Computed values

Crystal & Method & Work of separation (WoS) [J m-2] & Shortest distance across the interface [Å] & Interfacial dipole energy [eV] \\
\hline
BaWO$_4$ (001)/Cu$_2$HgGeS$_4$ (001) junction & r²SCAN+rVV10 & 0.65 & 2.23 & -0.76 \\